First-principles data

According to DFT-LDA, NbV3Au4 [I4/mmm] has a density of states N(E) averaged over approximately EF ± 0.4 eV of 1.278 states/eV per atom. At the HSE12s level, Pd2Ni4AgAuSn4 [Immm] shows a density of states N(E) averaged over approximately EF ± 0.4 eV of 0.313 states/eV per atom. According to r2SCAN+D3(BJ), Hf2ZrS2Te4 [C2/m] has a density of states N(E) averaged over approximately EF ± 0.4 eV of 0.178 states/eV per atom. At the DFT (PBEsol) level, Ir2Co4AlGa5 [I4/mmm] shows a density of states N(E) averaged over approximately EF ± 0.4 eV of 0.451 states/eV per atom, a DOS spin polarization near EF of 10.22 %, a Hill shear modulus of 92.45 GPa, a Hill Young's modulus EH of 242.3 GPa, a maximum zone-centre vibrational frequency of the computational cell of 348.2 cm^-1 and a maximum spin magnetic moment on a single atom of 0.276 μB.